Hf2N2O [C2/m, no. 12] | DFT (PBEsol) | V/N 11.6 Å³ per atom
Fe3Pt2Pd3 [P-4m2, no. 115], +4.5% biaxial strain in the (001) plane | DFT (PBEsol) | average DOS within approximately ±0.2 eV of the Fermi level 0.936 states/eV per atom | spin polarisation in the vicinity of the Fermi level -42.86 % | maximum spin magnetic moment on a single atom 3.017 Bohr magnetons | strain energy per atom 33.40 meV per atom | mean in-plane normal stress in the tension-positive convention 7.418 GPa
LiLa2RuO6 [P21/c, no. 14], +2% uniaxial strain along [100] | DFT (PBEsol) (remark: doubtful: the gap is so narrow that the bands may be inverted) | reciprocal of the direction-averaged inverse hole effective mass 2.206 m_e
Hf3Mn2Co2 [C2/m, no. 12] | DFT (PBEsol) | ⟨d⟩ from the Mn site to its 2 NNs 2.459 Å